Simulation summary

According to r2SCAN, CrFe2Ni (Cmm2) has an interband ε2 (3 eV) of 21 and an interband ε2 (5 eV) of 6.8.
At the r2SCAN level, BaPd4Si12 (Im-3) shows an interband ε2 (0.5 eV) of 117, an interband ε2 (0.75 eV) of 70, an interband ε2 (1 eV) of 41, an interband ε2 (1.25 eV) of 31, an interband ε2 (1.5 eV) of 21 and an interband ε2 (2 eV) of 21.
According to r2SCAN+rVV10, SrZn (P6_3/mmc) has an interband ε2 (0.5 eV) of 45, an interband ε2 (0.75 eV) of 45, an interband ε2 (1 eV) of 37, an interband ε2 (1.25 eV) of 22, an interband ε2 (1.5 eV) of 17 and an interband ε2 (2 eV) of 7.3.
At the r2SCAN level, ScTiNi4Ga2 (P-6m2) shows an interband ε2 (3 eV) of 15 and an interband ε2 (5 eV) of 6.6.
At the r2SCAN level, TiAuSi (Pnma) shows an interband ε2 (3 eV) of 14 and an interband ε2 (5 eV) of 11.
According to r2SCAN, CaPaNi2P2 (P-3m1) has an interband ε2 (0.5 eV) of 26, an interband ε2 (0.75 eV) of 17, an interband ε2 (1 eV) of 16, an interband ε2 (1.25 eV) of 14, an interband ε2 (1.5 eV) of 17 and an interband ε2 (2 eV) of 20.
According to r2SCAN, TiIr3Al2 (P4/mmm) has an interband ε2 (3 eV) of 15 and an interband ε2 (5 eV) of 11.
At the r2SCAN level, Sc3InO (Imma) shows an interband ε2 (0.5 eV) of 45, an interband ε2 (0.75 eV) of 33, an interband ε2 (1 eV) of 26, an interband ε2 (1.25 eV) of 22, an interband ε2 (1.5 eV) of 20 and an interband ε2 (2 eV) of 15.